Calculated properties

formula	space group	system	method	remark	result
tetragonal HfCrN	P4/nmm, no. 129	+2% uniaxial strain along [001]	PET-OMAD-S (machine-learned potential)	-	volume 11.8 Å³/atom
monoclinic Ag5Tl3	C2/m, no. 12	-	PET-OMat-S (machine-learned potential)	doubtful: it relaxed to a cell whose proportions differ from the given one's by over 8%	shear modulus (Hill average) 7.50 GPa; Young's modulus (Hill average) 21.48 GPa; Poisson's ratio (Hill average) 0.432; longitudinal speed of sound in a polycrystal 2.383 km/s; transverse speed of sound in a polycrystal 0.826 km/s; elastic Debye temperature 100.2 K